Task: estimate the r2SCAN+rVV10, for the best-conducting or the mean polarisation result for AlMoSi (I4mm, no. 107) (remark: above a zero of ε1 at 0.49 eV that is too damped to count).
Answer: energy of the lowest plasmon for the best-conducting or the mean polarisation 20.42 eV

Task: estimate the r2SCAN+rVV10, for the best-conducting or the mean polarisation result for Li2PdGe (F-43m) (remark: above a zero of ε1 at 2.93 eV that is too damped to count).
Answer: energy of the lowest plasmon for the best-conducting or the mean polarisation 14.32 eV

Q: What does PBEsol, for the best-conducting or the mean polarisation give for La<sub>4</sub>GeSbTe<sub>2</sub> (P2/m, no. 10) (wavelength: 633, thickness: 10)?
A: The energy of the lowest plasmon for the best-conducting or the mean polarisation is 0.71 eV.

Task: estimate the r2SCAN, for the best-conducting or the mean polarisation result for HfLa<sub>4</sub>N<sub>5</sub> (C2/m, no. 12).
Answer: energy of the lowest plasmon for the best-conducting or the mean polarisation 1.26 eV

Q: What does PBEsol, for the best-conducting or the mean polarisation give for Sc3Ge4 (Cmcm) (wavelength: 633, thickness: 10) (remark: above a zero of ε1 at 0.65 eV that is too damped to count)?
A: The energy of the lowest plasmon for the best-conducting or the mean polarisation is 15.97 eV.

Task: estimate the r2SCAN+rVV10, for the best-conducting or the mean polarisation result for Bi<sub>2</sub>Sn<sub>2</sub>Hg (I4/mmm, no. 139) (remark: above a zero of ε1 at 1.07 eV that is too damped to count).
Answer: energy of the lowest plasmon for the best-conducting or the mean polarisation 12.89 eV

Q: What does r2SCAN, for the best-conducting or the mean polarisation give for Ta<sub>4</sub>BS<sub>5</sub> (C2/m, no. 12)?
A: The energy of the lowest plasmon for the best-conducting or the mean polarisation is 1.14 eV.

Task: estimate the r2SCAN, for the best-conducting or the mean polarisation result for ZrPr<sub>3</sub>Sb<sub>5</sub> (P6<sub>3</sub>/mcm, no. 193) (remark: above a zero of ε1 at 1.14 eV that is too damped to count).
Answer: energy of the lowest plasmon for the best-conducting or the mean polarisation 14.93 eV

Task: estimate the r2SCAN, for the best-conducting or the mean polarisation result for V<sub>5</sub>C<sub>2</sub> (C2/m, no. 12) (remark: above a zero of ε1 at 0.11 eV that is too damped to count).
Answer: energy of the lowest plasmon for the best-conducting or the mean polarisation 22.27 eV

Q: What does r2SCAN, for the best-conducting or the mean polarisation give for Ca7Sb3O2 (I4/mmm) (remark: above a zero of ε1 at 1.22 eV that is too damped to count)?
A: The energy of the lowest plasmon for the best-conducting or the mean polarisation is 9.01 eV.

Task: estimate the r2SCAN, for the best-conducting or the mean polarisation result for Hf2Ti3C4 (C2/m) (remark: above a zero of ε1 at 0.75 eV that is too damped to count).
Answer: energy of the lowest plasmon for the best-conducting or the mean polarisation 21.18 eV

Q: What does r2SCAN, for the best-conducting or the mean polarisation give for ordered Zr<sub>0.25</sub>Ti<sub>0.75</sub>N (Cmmm, no. 65)?
A: The energy of the lowest plasmon for the best-conducting or the mean polarisation is 2.78 eV.

Task: estimate the r2SCAN, for the best-conducting or the mean polarisation result for IrBiO<sub>4</sub> (P2<sub>1</sub>/c, no. 14) (remark: above a zero of ε1 at 1.84 eV that is too damped to count).
Answer: energy of the lowest plasmon for the best-conducting or the mean polarisation 10.54 eV

Q: What does r2SCAN, for the best-conducting or the mean polarisation give for C15 W<sub>2</sub>Hf (remark: above a zero of ε1 at 0.69 eV that is too damped to count)?
A: The energy of the lowest plasmon for the best-conducting or the mean polarisation is 21.60 eV.

Task: estimate the r2SCAN+rVV10, for the best-conducting or the mean polarisation result for rock-salt protactinium monocarbide (remark: above a zero of ε1 at 1.11 eV that is too damped to count).
Answer: energy of the lowest plasmon for the best-conducting or the mean polarisation 5.46 eV

Task: estimate the r2SCAN, for the best-conducting or the mean polarisation result for Zr5MnSb2 (I4/mcm) (remark: above a zero of ε1 at 1.09 eV that is too damped to count).
Answer: energy of the lowest plasmon for the best-conducting or the mean polarisation 17.15 eV

Task: estimate the r2SCAN, for the best-conducting or the mean polarisation result for Cu<sub>3</sub>LiGe (P2<sub>1</sub>/m, no. 11) (remark: above a zero of ε1 at 2.42 eV that is too damped to count).
Answer: energy of the lowest plasmon for the best-conducting or the mean polarisation 14.92 eV

Task: estimate the r2SCAN, for the best-conducting or the mean polarisation result for In<sub>3</sub>Si<sub>23</sub> (Pm-3n, no. 223) (remark: above a zero of ε1 at 1.05 eV that is too damped to count).
Answer: energy of the lowest plasmon for the best-conducting or the mean polarisation 15.54 eV

Task: estimate the r2SCAN+rVV10, for the best-conducting or the mean polarisation result for Y<sub>5</sub>Se<sub>5</sub>S<sub>2</sub> (C2/m, no. 12) (remark: above a zero of ε1 at 1.04 eV that is too damped to count).
Answer: energy of the lowest plasmon for the best-conducting or the mean polarisation 17.72 eV

Q: What does r2SCAN, for the best-conducting or the mean polarisation give for Fe<sub>2</sub>ThGe<sub>2</sub> (I4/mmm, no. 139) (remark: above a zero of ε1 at 0.54 eV that is too damped to count)?
A: The energy of the lowest plasmon for the best-conducting or the mean polarisation is 16.25 eV.

Q: What does r2SCAN, for the best-conducting or the mean polarisation give for Ba2ZnSi3 (Fmmm) (remark: above a zero of ε1 at 0.68 eV that is too damped to count)?
A: The energy of the lowest plasmon for the best-conducting or the mean polarisation is 11.31 eV.

Q: What does r2SCAN, for the best-conducting or the mean polarisation give for IrNdSi<sub>3</sub> (I4mm, no. 107) (remark: above a zero of ε1 at 0.70 eV that is too damped to count)?
A: The energy of the lowest plasmon for the best-conducting or the mean polarisation is 17.39 eV.

Q: What does r2SCAN+D4, for the best-conducting or the mean polarisation give for Bi<sub>3</sub>Se<sub>4</sub> (R-3m, no. 166) (remark: above a zero of ε1 at 1.23 eV that is too damped to count)?
A: The energy of the lowest plasmon for the best-conducting or the mean polarisation is 7.43 eV.

Q: What does r2SCAN, for the best-conducting or the mean polarisation give for VTe2 (P-3m1) (remark: above a zero of ε1 at 0.30 eV that is too damped to count)?
A: The energy of the lowest plasmon for the best-conducting or the mean polarisation is 18.08 eV.